{"compound": "HfRuZn11", "space_group": "C2/m", "method": "DFT-r2SCAN", "CIELAB lightness": 79, "a* value": 2, "colour coordinate b*": 2, "CIELAB chroma": 2}
{"compound": "Ni₂Y₃", "space_group": "Cmmm, orthorhombic", "method": "DFT-r2SCAN", "CIELAB lightness": 79, "a* value": 3, "colour coordinate b*": 2, "CIELAB chroma": 3}
{"compound": "Mg7Al13", "space_group": "P-3m1", "method": "DFT-r2SCAN", "CIELAB lightness": 94, "a* value": 0.00, "colour coordinate b*": 0.00, "CIELAB chroma": 0.00}
{"compound": "O₄RhSb", "space_group": "Cmmm, orthorhombic", "method": "DFT-r2SCAN", "CIELAB lightness": 54, "a* value": 0.00, "colour coordinate b*": 0.00, "CIELAB chroma": 0.00}
{"compound": "Y4PdSn3", "space_group": "Pmm2", "method": "DFT-r2SCAN", "CIELAB lightness": 71, "a* value": 2, "colour coordinate b*": 1, "CIELAB chroma": 3}
{"compound": "Ag₄CaIn₈", "space_group": "I4/mmm, tetragonal", "method": "DFT-r2SCAN", "CIELAB lightness": 90, "a* value": 2, "colour coordinate b*": -1, "CIELAB chroma": 2}
{"compound": "AlLa₂OY", "space_group": "P4/mmm, tetragonal", "method": "DFT-r2SCAN", "CIELAB lightness": 81, "a* value": 3, "colour coordinate b*": 4, "CIELAB chroma": 5}
{"compound": "niobium triselenide (NbSe₃)", "space_group": "P2₁/m, monoclinic", "method": "r2SCAN+rVV10", "CIELAB lightness": 69, "a* value": 0.00, "colour coordinate b*": -4, "CIELAB chroma": 4}
{"compound": "BrLa₅Sb₃", "space_group": "P6₃/mcm, hexagonal", "method": "r2SCAN+rVV10", "CIELAB lightness": 61, "a* value": -1, "colour coordinate b*": -9, "CIELAB chroma": 9}
{"compound": "Ge₂Pd₂Sr", "space_group": "P4/nmm, tetragonal", "method": "DFT-r2SCAN", "CIELAB lightness": 85, "a* value": -3, "colour coordinate b*": 16, "CIELAB chroma": 16}
{"compound": "Sc2Rh3Al", "space_group": "Cmmm", "method": "DFT-r2SCAN", "CIELAB lightness": 74, "a* value": 2, "colour coordinate b*": 11, "CIELAB chroma": 12}
{"compound": "BiCa₂Pd₆Sb", "space_group": "C2/m, monoclinic", "method": "DFT-r2SCAN", "CIELAB lightness": 80, "a* value": 1, "colour coordinate b*": 4, "CIELAB chroma": 4}
{"compound": "LiP₂PdSr", "space_group": "I-4m2, tetragonal", "method": "DFT-r2SCAN", "CIELAB lightness": 64, "a* value": -4, "colour coordinate b*": 1, "CIELAB chroma": 4}
{"compound": "Mn2GaC MAX phase", "space_group": "P63/mmc", "method": "DFT-r2SCAN", "CIELAB lightness": 79, "a* value": -3, "colour coordinate b*": 8, "CIELAB chroma": 9}
{"compound": "BiGeTe3", "space_group": "P21/m", "method": "r2SCAN+rVV10", "CIELAB lightness": 81, "a* value": -3, "colour coordinate b*": -4, "CIELAB chroma": 5}
{"compound": "Sc6Mg2CO", "space_group": "Fm-3m", "method": "DFT-r2SCAN", "CIELAB lightness": 73, "a* value": 3, "colour coordinate b*": 2, "CIELAB chroma": 4}